DFT results

Crystal, Case, Functional, Remark, Binding energy (positive if bound) relative to 2 separate atoms of interstitial H 7.0 Å into the 4H-SiC (Fermi level at the VBM of 4H-SiC) [eV]
Si vacancy with added 2 H near the interface of SiO2 on the polar faces of 4H-SiC, "depth 0.7 Å in the 4H-SiC, SiO2 on Si-face (0001), interface 1", hybrid DFT (HSE06), one site in one model; the defect moves or rebonds away from this site; includes a wider rearrangement of the stack; the passivant doesn't stay bonded at the defect; its depth differs with its charge; not checked against measurements, 1.16